zinc blende InP (space group F-43m), silicon incorporated on the indium sublattice (Si_In), charge +1, atom: In with 4 P at 2.55 to 2.63 Å, 4.1 Å from the defect by r2SCAN ΔSCF (remark: such values missed their lab check, which had only other elements; one k-point can split like atoms by about 0.3 eV) → core-level In 3d binding-energy shift (relative to the perfect crystal) 0.30 eV, initial-state part of the In 3d shift (relative to the perfect crystal) 0.30 eV, final-state (screening) part of the In 3d shift (relative to the perfect crystal) 0.00 eV
clean (110) surface of tungsten, surface W atom (bonded to 10 W, and to 2 C of the adsorbate; 0.1 Å above the adsorbate-free surface's top heavy atom; one of 2 alike) beside intact adsorbed PhSH, coverage 0.88 per nm² by r2SCAN ΔSCF on r2SCAN+rVV10 geometries (remark: its lab check passed, but had no case like this; at best metastable, as a reacted form is lower) → core-level W 4f7/2 binding energy (from the Fermi level, calibrated to one measured line) 31.21 eV, core-level W 4f7/2 binding-energy shift (relative to the substrate's own line) -0.18 eV, initial-state part of the W 4f7/2 shift (relative to the substrate's own line) -0.06 eV, final-state (screening) part of the W 4f7/2 shift (relative to the substrate's own line) -0.12 eV
Ru80Al20 as a non-crystalline solid, melt-quenched, atoms at rest by LDA + Kubo-Greenwood on PBEsol geometries (remark: the same calculation in r2SCAN missed its lab check on glasses; one sample is partly crystalline; a learned potential made the glass) → residual resistivity 119 μΩ cm
a-InGaZnO (In:Ga:Zn = 1:3:2), In atom (neighbours O at 2.04, 2.07, 2.09 and 2.14 Å; nearest metal Zn at 3.29 Å; 2.37 Å from the defect) at an O vacancy (charge +1; the missing O was bonded to 2 In, 1 Ga and 1 Zn; nearest metals In at 2.1 Å, Zn at 2.2 Å, In at 2.4 Å, Ga at 3.0 Å and Zn at 3.1 Å) by r²SCAN (remark: a learned potential made the glass; this form is never the stable one in HSE06) → net s spin on the atom (in its PAW sphere) 0.005 electrons, net p spin on the atom (in its PAW sphere) 0.004 electrons, net d spin on the atom (in its PAW sphere) 0.002 electrons
tetragonal rutile SnO2, hydrogen incorporated on the oxygen sublattice (H_O) by r2SCAN with HSE06 band edges + a hydrogenic model with r2SCAN's band mass (remark: the host's gap may be too narrow; this method missed its lab check) → transition level above valence band (+1/0) 2.83 eV, transition level below conduction band (+1/0) 0.02 eV [observed: SnO2 (P42/mnm): defect level below the conduction band = 50 meV (for H, donor, activation energy, seen after H2 exposure), defect level below the conduction band = 0.05 eV (single crystal, for H, donor, after exposure to H2)]
reaction 4 Ti(CH3)Cl3(g) + 5/2 [AlH(CH3)2]2(g) → TiAl2(s) + 3 TiCl4(g) + 3 Al(CH3)3(g) + 5 CH4(g) by rev-vdW-DF2 (remark: this method missed its lab check, putting depositions too far uphill) → electronic reaction energy -3.05 eV, reaction free energy with each gas at 1 bar (200 °C) -5.05 eV, reaction free energy with each gas at 1 bar (300 °C) -5.52 eV, reaction free energy with each gas at 1 bar (400 °C) -5.98 eV
wurtzite AlN with Lu on 16.7% of the cation sites, (0001) film at +2% biaxial strain, one quasi-random Al40Lu8N48 cell, single domain by r2SCAN+rVV10 → clamped-ion piezoelectric constant e33 -0.35 C/m², internal-strain part of the piezoelectric constant e33 2.68 C/m², clamped-ion elastic constant C33 387 GPa
Si dangling bond (backed by three O) with B in place of the Si near the interface of SiO2 on Si(110), 4.3 Å into the amorphous SiO2 from interface 2 by HSE06 (remark: one site in one model) → net spin moment (charge state 0) 0.00 μB, length of the B atom's shortest bond, to O (charge state 0) 1.35 Å, intrinsic atomic orbital (IAO) charge of the B atom (charge state 0) 0.73 e
Pca2₁ ZrO2 with 6.25% Yb on cation sites, compensated by vacancies on 1.56% of O sites, stress-free, one quasi-random Zr30Yb2O63 cell by r2SCAN+rVV10 → mean Born effective charge of Yb 3.90 e, mean Born effective charge of Zr 5.34 e, mean Born effective charge of O -2.67 e
α-quartz SiO2, phosphorus incorporated on the silicon sublattice complexed with a missing silicon atom (P_Si–V_Si), charge 0, spin 1/2, about C1 symmetry, nucleus: Si with 4 O at 1.60 to 1.62 Å, 3.59 Å from the atom with the most spin by HSE06 (remark: the isotropic part lacks core polarization) → principal ²⁹Si hyperfine value (smallest in size) 0.11 MHz, principal ²⁹Si hyperfine value (middle in size) 0.14 MHz, principal ²⁹Si hyperfine value (largest in size) -0.76 MHz
the gas-phase ion-pair formation e⁻ + GeF3Br → GeF3⁺ + Br⁻ + e⁻ by PBE0-D3(BJ)//ωB97X-D3(BJ) (remark: not checked against measurements) → thermochemical threshold energy at 0 K 10.25 eV
the gas-phase dissociation Ir(CO)3⁺ → Ir(CO)2⁺ + CO by ωB97M-V//ωB97X-D3(BJ) (remark: not checked against measurements; a ground state's spin is unsure) → dissociation energy at 0 K 2.15 eV